{"compound": "ordered Ta₀.₅Nb₀.₅S₂", "space_group": "P6̄m2, No. 187", "method": "rVV10", "remark": "without LO-TO splitting", "ω_max(Γ) [cm-1]": 380}
{"compound": "PtSi", "space_group": "P4/nmm", "method": "PET-OMat-S (machine-learned potential)", "remark": "without LO-TO splitting", "ω_max(Γ) [cm-1]": 373}
{"compound": "In (indium)", "space_group": "P6/mmm, No. 191", "method": "GGA-PBE", "remark": "without LO-TO splitting", "ω_max(Γ) [cm-1]": 90}
{"compound": "ZrSiTe (zirconium silicon telluride)", "space_group": "P4/nmm, No. 129", "method": "DFT-LDA", "remark": "without LO-TO splitting", "ω_max(Γ) [cm-1]": 337}